DFT results

The band of the O-H stretch of OH bonded to Hf and Si (one mode per cell) at the reacting site after the step O-HfBr3* + H2O → O-HfBr2(OH)* + HBr (earlier: HfBr4 binds at O-H and loses Br as HBr) on α-cristobalite SiO2(101) with 4.9 single silanols per nm² (1.6 nm² cell) was studied in DFT (PBEsol) (remark: the product may have lower forms), where its ⟨d⟩ of the stretching bonds equals 0.979 Å.
One impact of a neutral 5 eV H atom on bare monoclinic HfO2(-111) (incident along the normal, on a line that passes 0.80 Å from O 1.2 Å below the top and 1.59 Å from Hf 1.2 Å below the top, slab at 0 K, at the moment of the greatest force on the projectile) was studied in RPBE on r²SCAN geometries (remark: not checked against measurements; one trajectory, not a mean), where its potential energy referenced to the undisturbed surface and a distant projectile equals 4.31 eV.